Computed values

DFT (PBEsol) predicts that the band of the umbrella of CH3 bonded to O (3 modes per cell) at the reacting site before the step O-Hf(OMe)3* + H2S → O-Hf(OMe)2(SH)* + MeOH (earlier: Hf(OMe)4 monomer binds at O-H and loses OMe as MeOH) on low-cristobalite SiO2(101) (single-silanol coverage: 4.9 nm⁻²) (lateral cell size 1.6 nm²) (remark: such values missed their lab check in r2SCAN+rVV10) has an intensity-weighted ⟨ν̃_harm⟩ of 1407 cm^-1.